First-principles data

| crystal | space group | system | method | remark | result |
|---|---|---|---|---|---|
| amorphous oxide with a metal composition of In:Ga:Zn = 5:1:3 | - | Zn atom (bonded to 4 O; 3.96 Å from the defect) at interstitial H (charge -1; as H on metal; nearest metals Zn at 1.7 Å, In at 1.8 Å, Zn at 2.6 Å, Zn at 3.1 Å and Ga at 3.2 Å) | LAK on r²SCAN geometries | such values missed their lab check; a learned potential made the glass; usually not the lowest form at this charge | ⁶⁷Zn quadrupolar coupling constant C_Q 44.3 MHz |
| β-silicon nitride | P63/m | O_{N}–O_{i}, charge 0, spin 1/2, on the N site with 3 Si at a mean 1.73 Å, about Cs symmetry, nucleus: Si with 4 N at 1.71 to 1.77 Å, 2.92 Å from the atom with the most spin, mean of 2 alike | HSE | the isotropic part lacks core polarization | ²⁹Si principal hyperfine coupling constant (smallest in magnitude) 6.85 MHz; ²⁹Si A-tensor principal component of second-largest magnitude 9.21 MHz; ²⁹Si A-tensor eigenvalue of greatest magnitude 9.38 MHz |
| bare Ru(0001) | - | C atom (bonded to 3 H and Si; one of 6 alike) of intact adsorbed SiMe3(NHSiMe3), coverage 0.99 per nm² | r²SCAN on r²SCAN+rVV10 geometries | at best metastable, as a reacted form is lower; the hole is probably overscreened in this small cell; a charge-transfer final state, so the main line may lie higher | final-state partial charge on C from Bader analysis, including the charge of the core hole -1.40 e; adsorbate's uptake of Bader electrons in response to core ionisation (overstates the charge transfer) 0.49 |
| the gas-phase reaction ScI → Sc + I | - | - | CCSD(T)//PBE0-D3(BJ) | not checked against measurements; a ground state's spin is unsure; the program warned about an electronic state | ΔH_diss(298 K) of the bond 286.7 kJ/mol |
| gas-phase reaction SiH3(NEtMe) → SiH3(NHMe) + C2H4 | - | - | r²SCAN-D4//PBE0-D3(BJ) | not checked against measurements | ΔH‡ (298 K), one step 274.4 kJ/mol |
| atomic H adsorbed on N-terminated ε-TaN(10-11) | - | - | rev-vdW-DF2 | this method missed its lab check | E_f [reference species: H2(g)] -0.96 eV |
| the first intermediate in the aqueous cleavage of the Si-H bond of Si(OSiH3)(SiH3)(OH)-H (a cluster model of silicon with oxygen) by OH⁻ | - | 3 further explicit waters, etchant at 1 mol/L, associative path; at this point: adduct | B3LYP-D4/C-PCM | - | r(Si–H_leaving) 1.498 Å |
| amorphous indium gallium oxide with an atomic In:Ga ratio of 1:2 | - | O vacancy holding one H (charge 0; as H on metal; the missing O was bonded to 3 In and 1 Ga; nearest metals Ga at 1.8 Å, In at 2.2 Å, In at 2.4 Å, In at 2.8 Å and Ga at 3.0 Å) | HSE06 on r²SCAN geometries | not checked against measurements; a learned potential made the glass; this form is never the stable one in HSE06 | standard deviation of the full EPR spectrum due to In, Ga and H hyperfine splittings 276.6 mT; rms width of the whole ESR spectrum from In, Ga and H hyperfine coupling with the dominant nucleus omitted 39.1 mT; PR_spin (fraction of cell, ≈180 atoms) 0.041 |
| amorphous indium gallium oxide with an atomic In:Ga ratio of 1:5 | - | O atom (bonded to 3 Ga; 1.86 Å from the defect) at an O vacancy holding two H (charge +2; as one H on metal and a hydroxyl; the missing O was bonded to 3 Ga; nearest metals Ga at 2.0 Å, Ga at 2.2 Å, Ga at 2.6 Å, Ga at 3.2 Å and Ga at 3.4 Å) | HSE06 on r²SCAN geometries | such values missed their lab check; a learned potential made the glass | ¹⁷O quadrupolar coupling constant C_Q 3.97 MHz |
| the gas-phase dissociative electron attachment e⁻ + InMe2(acac) → InMe2⁻ + acac | - | acac: acetylacetonato | ωB97M-V//ωB97X-D3(BJ) | not checked against measurements | thermodynamic energy threshold E_thr at 0 K 2.89 eV |
| antipolar Pbca HfO2 (001) slab in vacuum (6 cation layers) | - | reference cell for hkl: 10.0 × 5.2 × 5.0 Å, adsorbate loading per face: 2 HF per 52 Å² | r²SCAN+rVV10 | not checked against measurements | ECoN in cation layer 1 from the surface (mean of both sides) 6.1; ECoN in cation layer 2 from the surface (mean of both sides) 6.8; ECoN in cation layer 3 from the surface (mean of both sides) 6.8 |
| clean Mo(110) | - | reaction H2 → H* + H*, A = 1.12 nm², P = 10 Pa | transition-state theory on r²SCAN+rVV10 | this method missed its lab check on barriers; assumes that the H is carried off | log10 of the site-normalized net reaction rate in s⁻¹ at 150 °C, with competing channels neglected 5.3; log10 of the site-normalized net reaction rate in s⁻¹ at 250 °C, with competing channels neglected 5.2; log10 of the site-normalized net reaction rate in s⁻¹ at 350 °C, with competing channels neglected 5.2; log10 of the site-normalized net reaction rate in s⁻¹ at 450 °C, with competing channels neglected 5.1 |
| isolated AlN(10-10) slab of 6 cation planes built from the P6_3mc wurtzite phase | - | double-sided adsorption, 2 H2O per side per (2×1) cell of 31 Å² | one-shot HSE06 on r²SCAN+rVV10 orbitals and geometries | this method missed its lab check; sensitive to the arrangement of H; the k-mesh can miss a band edge | IP (bulk VBM, average of both sides) 7.63 eV |
| monoclinic (P21/c) HfO2 with Y on 6.25% of the cation sites and Ta on 6.25% of the cation sites | - | clamped to the polar phase's (001) plane at -2% biaxial strain, in its own lowest orientation, one quasi-random Hf28Y2Ta2O64 cell | r²SCAN+rVV10 | - | unit-cell angle β 98.0 deg; volume per cation site 33.45 Å3; mean in-plane stress (tensile positive) -10.0 GPa |
| (110) face of silicon capped with hydrogen atoms | - | reaction Si2H6(g) + H* → SiH3* + SiH4(g) (exchange with a surface group; the molecule's Si atom gives one of its own H atoms to the leaving group, and takes the surface's) at a surface Si atom, surface supercell of 1.25 nm² | transition-state theory on HSE06-D3(BJ)//r²SCAN+rVV10 | not checked against measurements | log₁₀ of the first-order rate constant for reaction from the adsorbed state, in s⁻¹, at 800 °C 4.0 |
| lutetium aluminum silicide Lu2AlSi2 | Immm | r²SCAN geometry, a < b < c setting | PBEsol + Boltzmann transport with a constant mean free path | the same calculation in r2SCAN missed its lab check; so anisotropic that a polycrystal's value can lie far from the mean | ordinary low-field Hall coefficient R_H for B ∥ a at 295 K (negative for electrons) 4.65 ×10⁻¹⁰ m³/C; low-field Hall coefficient R_0 for H ∥ b at T = 295 K 4.96 ×10⁻¹⁰ m³/C; weak-field ordinary Hall constant at 295 K for a c-axis field (positive if hole-like) 2.91 ×10⁻¹⁰ m³/C; direction-averaged initial slope dρ_H/dB of the ordinary Hall resistivity at 295 K (negative if electron-like) 4.17 ×10⁻¹⁰ m³/C |